Calculations on CeCl₆Pd (P1̄) with r²SCAN+rVV10 yield a hole density of states mass of 6.9 m_e, an effective density of valence states at 300 K of 4.5e+20 per cm³ and a distance to the next valence band of 0.41 eV.
With r²SCAN+U, we obtain for Ba₂La₂NiO₁₂Te₂ (R3̄) a largest spin moment within a sphere of 1.71 μB.
With r²SCAN, we obtain for Mn3CuAl4 (P4/mmm) a nearest neighbours (Cu–Al) of 2.58 Å and a nearest neighbours (Mn–Al) of 2.64 Å.
With r²SCAN shifted to the HSE06 gap, we obtain for YBi2O4Br (P4/mmm) a refractive index at 589 nm (across c) of 2.40 and a refractive index at 589 nm (along c) of 2.30.